DFT-r2SCAN gives Cu4In3SnZr4 (space group P-43m, no. 215) a total magnetic moment per atom of 0.00 μB per atom. DFT-PBEsol predicts that yttrium pyrosilicate (space group C2, no. 5) has a total magnetic moment per atom of 0.00 μB per atom.